Calculated properties

Task: estimate the HSE06-D3(BJ)//r2SCAN+rVV10 result for a neutral Sn atom on Si's site in chlorine-passivated silicon (001) surface with 2×1 periodicity (2.36 nm² surface cell) (remark: r2SCAN+rVV10 missed its lab check).
Answer: segregation energy from layer 9 to layer 6, negative if favorable -0.01 eV

Task: estimate the r2SCAN+rVV10//rev-vdW-DF2 result for Al(N(CH3)2)(Me-amd)* → Al(N(CH3)2)* + Me-amd* on the Al/Sc-terminated Al3Sc(111) surface (Me-amd: N,N'-dimethylacetamidinate) (remark: this method puts whole depositions too far uphill).
Answer: reaction energy at infinite separation of the adsorbed species 0.43 eV

Q: What does HSE06-D3(BJ)//r2SCAN+rVV10 give for the etch step (*N)2SiF2 + HF(g) + NH3(g) → (*N)SiF3 + *NH + NH3(g) (HF breaking the Si-N back bond, with NH3 as the proton's relay; once the site has reacted with 1 HF) on amorphous Si3N4 with 4.3 NH2 and 4.3 NH per nm² (at the Si that starts bonded to F at 1.59, F at 1.61, N at 1.73 and N at 1.75 Å, whose 1.75 Å bond breaks, 1.16 nm² cell) (remark: not checked against measurements; one patch of a glass that a learned potential made; one site of one small amorphous model; the surface is metastable, as it has a lower form)?
A: The co-adsorption energy of the two reactant molecules (negative if bound) is -1.21 eV.

Task: estimate the r2SCAN on r2SCAN+rVV10 geometries result for a Cl atom (bonded to 3 Ru of the surface) of adsorbed atomic Cl on clean (0001) surface of ruthenium (adsorbed at an areal density of 0.99/nm²).
Answer: ground-state Bader charge of Cl -0.47 e, Q_Bader of Cl (final state, incl. core-hole charge) -0.03 e and Bader electron gain ΔN of the adsorbate in response to core ionization (overestimates the transferred charge) 0.56